[HSE] 4H-SiC, sulfur-on-carbon substitution adjacent to a vanadium-on-silicon substitution, 4H polytype, charge +2, spin 1/2, on the quasi-cubic site of C and the quasi-cubic site of Si, about Cs symmetry, nucleus: V with 4 C at 1.88 to 2.33 Å, 1 S at 2.38 Å and 1 Si at 2.61 Å, part of the defect and with the most spin (remark: transition-metal guests' couplings missed their lab check; the orbital term is left out, and may be large): principal ⁵¹V hyperfine value (smallest in size) = -30.4 MHz, principal ⁵¹V hyperfine value (middle in size) = -31.7 MHz, principal ⁵¹V hyperfine value (largest in size) = -301 MHz, core-polarization part of the isotropic ⁵¹V hyperfine coupling = -241 MHz